First-principles data

WC gives a neutral In-on-Pt antisite in Rh2PtIn (I4/mmm) (32-atom cell) an electronic density of states near the Fermi level (within about 0.4 eV) of 0.980 states/eV per atom.
r2SCAN+SOC predicts that a neutral Pd monovacancy (site 1 of 5) in Y3TaPd12 (P4/mmm) (relative to the pure elements, supercell of 32 atoms) (remark: doubtful: it includes the strain energy of another functional's geometry) has an E_f of 1.74 eV.
HSE gives a neutral Pt monovacancy in RhPtCu2 (P4/mmm) (relative to the pure elements, supercell of 32 atoms) (remark: doubtful: it includes the strain energy of another functional's geometry) an E_f of 1.49 eV.
GGA-PBEsol gives the (11-20) surface of Ti2CoNi2Si4 (P3m1) (7.7 Å film) a calculated E_g of 0.00 eV.
MS1 gives the (11-20) surface of YAuSi (P-6m2) (8.5 Å film) an electronic density of states near the Fermi level (within about 0.2 eV) of 0.430 states/eV per atom.
WC predicts that a (100) film of Ta4W (about 7 Å thick ({210} on the underlying cubic axes)) has a vacuum work function of 4.08 eV.
GGA-PBEsol gives Sc8CdAg3 (C2/m) an E_form of -0.15 eV per atom.
vdW-DF-cx predicts that the (010) surface of NaAuSe2 (P21/c) (16.7 Å film) has an electron affinity χ of 4.51 eV.
HSEsol predicts that a (11-20) slab of Mn2IrN (P-6m2) (6.6-Å-thick slab) has a net magnetic moment μ of 2.17 Bohr magnetons per atom.
As measured, Fe (Im-3m) has a work function of 4.48 eV (thermionic emission). MGGAC predicts that a (11-20) slab of Fe (P6/mmm) (7.6-Å-thick slab) (remark: doubtful) has a vacuum work function of 5.17 eV.
optPBE-vdW predicts that ordered AgCl0.5I0.25Br0.25 (I-4) has a hole effective mass m_h* harmonically averaged over directions of 0.665 m₀ and a mixing energy relative to Ag2ClBr and Ag2ClI in the I-42d structure of -0.222 meV/atom.
r²SCAN predicts that a (110) slab of NbAu4 (I4/m) (9.0-Å-thick slab) has a vacuum work function of 5.09 eV.
r²SCAN gives a (10-10) slab of NbMo6 (R-3) (10.2-Å-thick slab) an E_surf of 3.11 J m⁻².
GGA-PBEsol predicts that Cd incorporated on the Zn sublattice in ScPt6Zn (P4/mmm) (substituted fraction x = 1/4) has an electronic density of states near the Fermi level (within about 0.4 eV) of 0.686 states/eV per atom.
r²SCAN gives a neutral F interstitial defect in GaB2As2Sb (Cm) (relative to the pure elements, supercell of 30 atoms) an E_f of -2.16 eV.
TPSSh gives MgBeCdSe3 (Cc) (remark: doubtful: it includes the strain energy of another functional's geometry) a mixing energy relative to Be2CdSe3 and Mg2CdSe3 in the Cc structure of 9.367 meV/atom.
PET-OMat-S (machine-learned potential) predicts that a neutral Ir monovacancy in Sr2Ir2O7 (Fd-3m) (relative to the pure elements, supercell of 44 atoms) has an E_f of 4.76 eV.
r2SCAN+SOC gives TiPt3CuAg (Pm) a mean atomic volume of 14.8 A^3/atom.
HSE gives a neutral Te monovacancy (site 2 of 5) in Cd5ZnSTe5 (Pmm2) (simulation box of 24 atoms) a calculated widest DOS gap near the Fermi level E_F of 1.349 eV and a calculated energy separation between the highest filled and lowest empty states of 1.349 eV.
PET-OMat-S+D3(BJ) (machine-learned potential) predicts that In6As5P (P31m) has an incompressibility of 54 GPa.
GGA-PBEsol predicts that a (100) slab of YNbN2 (Pnma) (5.6-Å-thick slab) has an E_surf of 2.67 J m⁻².
v2-sregTM gives the (010) surface of Sr6S5Se (C2/m) (19.1 Å film) an electron affinity χ of 2.02 eV.
revTPSS predicts that IrNi (Pmmn) has an electronic density of states near the Fermi level (within about 0.4 eV) of 1.448 states/eV per atom.
HSE predicts that a (010)-oriented slab of TiV6Mo5 (~13 Å thick ({110} of the parent cubic lattice)) has an electronic density of states near the Fermi level (within about 0.2 eV) of 0.817 states/eV per atom.
DFT-LDA predicts that a neutral Nb monovacancy in Ba2FeNbO6 (Fm-3m) (relative to the pure elements, supercell of 40 atoms) (remark: not the ground state; doubtful: it includes the strain energy of another functional's geometry) has an E_f of 8.97 eV.
r²SCAN predicts that Mg2ZrPb (P4/mmm) has an electronic density of states near the Fermi level (within about 0.4 eV) of 0.448 states/eV per atom.
r²SCAN predicts that TaNb5 (F-43m) has a mass per unit volume of 9.590 g/cc, a ⟨d_NN⟩ of 2.858 Å, a unit cell dimension a of 7.646 Å, a mean nearest-neighbour (NN) distance of niobium for a coordination number of 6 of 2.797 Å and a mean nearest-neighbour (NN) distance of tantalum for a coordination number of 6 of 3.170 Å.
r²SCAN gives Rb incorporated on the K sublattice in scheelite-type KRuO4 (substituted fraction x = 1/4) a unit cell dimension a of 5.691 Å, a c of 12.78 Å, a ⟨d⟩ from the doped site to its 8 NNs of 2.878 Å and a per-atom volume change ΔV/V_0 of 2.942 %.
MACE-MPA-0 (machine-learned potential) gives a neutral H interstitial defect in ScInGaN3 (C2/m) (relative to the pure elements, supercell of 24 atoms) an E_f of 0.85 eV.
BLYP gives a (111) slab of Tl2ReCl6 (Fm-3m) (11.2-Å-thick slab) (remark: not the ground state) a net magnetic moment μ of 0.33 Bohr magnetons per atom.
GGA-PBEsol predicts that the (100) surface of SmMnSi (P4/nmm) (7.8 Å film) has an electronic density of states near the Fermi level (within about 0.2 eV) of 3.459 states/eV per atom, a near-E_F spin polarization of 77.22 % and a maximum local spin moment of 5.706 Bohr magnetons.
HSE gives a neutral Y monovacancy (15-fold site) in Y5Sb3 (P6_3/mcm) (simulation box of 32 atoms) an electronic density of states near the Fermi level (within about 0.4 eV) of 0.632 states/eV per atom.